## Sr2B2N3I (P21)
r2SCAN+rVV10 results
formation energy: -1.37 eV per atom